When Pb3S2Se(010) [Immm] (12.0 Å slab) is calculated with DFT-LDA, the ionization energy is 4.65 eV.
When zincblende scandium nitride(110) [F-43m] (6.8 Å slab) is calculated with HSE, the ionization energy is 4.20 eV.
We ran PBE+D3(BJ) on a (110) slab of AlAs (aluminum arsenide) (8.0 Å slab) and found that its ionization energy is 5.43 eV. In the lab, AlAs (F-43m) shows an ionisation energy of 6 eV.
We ran WC on marcasite-type osmium diphosphide(010) (5.9 Å slab) and found that its ionization energy is 5.11 eV.
We ran GGA-PBEsol on a neutral Zr vacancy in a sheet of Hf2ZrS6 (36-atom cell) and found that its ionization energy is 6.38 eV.
When CdPdO2(110) [Pmna] (5.3 Å slab) is calculated with GGA-PBE, the ionization energy is 5.12 eV.
When Si2CGe(100) [Pmn21] (8.2 Å slab) is calculated with GGA-PBEsol, the ionization energy is 4.88 eV.
We ran GGA-PBEsol on a (100) slab of TiSiO4 (titanium orthosilicate) [C2/m] (4.4 Å slab) and found that its ionization energy is 5.98 eV.